Simulation summary

Task: estimate the r²SCAN result for rhombohedral Zn4RuO6 (space group #167).
Answer: electron spin polarization in an energy window around EF -96.78 % and largest single-site spin moment (m_max) 1.551 μB